When antiferroelectric KCN is calculated with DD-r2SCANH, the calculated electronic band gap is 10.0 eV.

When Zr2CoRuSi2 in C2/m is calculated with DFT (r2SCAN), the calculated electronic band gap is 0.0 eV.

When Zr3W2 in I4/mmm (on the lattice of Ta3W2) is calculated with hybrid DFT (HSE06), the calculated electronic band gap is 0.0 eV.

When a two-dimensional crystal of SnInBiTe4 (uniaxial Δa/a0 = +1%, with a the shortest lattice vector) is calculated with DFT-PBEsol, the calculated electronic band gap is 0.2 eV.

When BaIr2B2 in I4/mmm is calculated with hybrid DFT (HSE06), the calculated electronic band gap is 0.0 eV.

We ran DD-PBE0 on PAt3 in R-3 ((0001)-plane biaxial strain: +1.5%) and found that its calculated electronic band gap is 1.7 eV.

When PbSnTeSe in Pmm2 (-0.5% uniaxial strain along [100]) is calculated with DFT-PBEsol, the calculated electronic band gap is 0.0 eV.

When Zr3TiSb2As2 in P-6m2 is calculated with rMS-RPBEl, the calculated electronic band gap is 0.0 eV.

When HfS3 in P2_1/m is calculated with SCAN0, the calculated electronic band gap is 2.8 eV. Measurements on HfS3 (P21/m) find an optical gap of 2.8 eV (ZrSe3 type, optical absorption).

When CsNa2Au3Sb2 in R-3m is calculated with HSE12, the calculated electronic band gap is 1.0 eV.

We ran hybrid DFT (HSE06) on ZrCo3Al2 in P4/mmm and found that its calculated electronic band gap is 0.0 eV.

When Cd4S2SeTe in P3m1 (under uniaxial strain of -3% in the [0001] direction) is calculated with DFT (LDA), the calculated electronic band gap is 0.0 eV.

When WNi7 in P-6m2 is calculated with DFT-PBEsol, the calculated electronic band gap is 0.0 eV.

When PtPdGe2 in Pmn2_1 ((001)-plane biaxial strain: +1.5%) is calculated with HLE17, the calculated electronic band gap is 0.0 eV.

We ran WC on CsAuSe2 in P4/mbm (P = 0.5 GPa) and found that its calculated electronic band gap is 0.9 eV.

We ran DFT-PBEsol on La2TiGeO7 in Cmc21 (+4.5% shear strain between [001] and [100]) and found that its calculated electronic band gap is 2.5 eV.

When Ca3MgMo4O16 in C2 (+1.5% shear strain between [001] and [010]) is calculated with HSEsol, the calculated electronic band gap is 4.1 eV.

When Ca4Ni4Cd in C2/m is calculated with hybrid DFT (HSE06), the calculated electronic band gap is 0.0 eV.

We ran vdW-DF3-opt2 on Nb2TiSiC4 in P3m1 and found that its calculated electronic band gap is 0.0 eV.

When Ga4Al4Sb5As3 in P3m1 is calculated with DFT (r2SCAN), the calculated electronic band gap is 0.0 eV.

We ran HSE06+D3(BJ) on C5H13N3O3 in P-1 (+2% biaxial strain in the (001) plane) and found that its calculated electronic band gap is 5.7 eV.

We ran DFT-PBEsol on TaCoNiAl5 in Pmm2 (on the lattice of TaNbNiAl5) and found that its calculated electronic band gap is 0.0 eV.

We ran DFT (LDA) on Fe4ZnGa in C2/m (uud spin arrangement) and found that its calculated electronic band gap is 0.0 eV.

We ran hybrid DFT (HSE06) on SnGe4SeTe4 in I4/mmm and found that its calculated electronic band gap is 0.4 eV.

We ran GW (G0W0@r2SCAN) on MgLi2SnS4 in P-42m and found that its calculated electronic band gap is 3.8 eV.

We ran OFR2 on NpCuSbO in P4/nmm and found that its calculated electronic band gap is 0.0 eV.

We ran DFT-PBEsol on Sr4Tl2Ge2BiAs in Pm and found that its calculated electronic band gap is 0.0 eV.

When anticotunnite Mg2Ge ((001)-plane biaxial strain: -1.6%) is calculated with DFT (r2SCAN), the calculated electronic band gap is 0.0 eV. As measured, unstrained Mg2Ge (Fm-3m) has a band gap of 0.57 eV (0 K, indirect).

When SiGe4C3 in I-42m ((100)-plane biaxial strain: +4.5%) is calculated with hybrid DFT (HSE06), the calculated electronic band gap is 0.8 eV.

When SrCa3Ge4O12 in Pm is calculated with B1WC, the calculated electronic band gap is 3.3 eV.

When TiMoAs2 in Pmc2_1 is calculated with PBEsol+DMFT, the calculated electronic band gap is 0.0 eV.

When ordered ScTe0.75Se0.25 in Cmmm is calculated with hybrid DFT (HSE06), the calculated electronic band gap is 0.0 eV.